Simulation summary

At the r2SCAN+rVV10 level, single Pt atom on a freestanding 1L graphene sheet with no defects (at the site where it adsorbs) (remark: this method missed its lab check) shows a distance from the sheet's mid-plane of 2.08 Å.
At the optB88-vdW//rev-vdW-DF2 level, atomic B adlayer on Ru(10-15) (1.35 nm² surface supercell) shows a mean formation energy per adsorbate (0.7 per nm², against BH3(g) and H2(g)) of -1.67 eV and a mean formation energy per adsorbate (3.0 per nm², against BH3(g) and H2(g)) of -1.47 eV.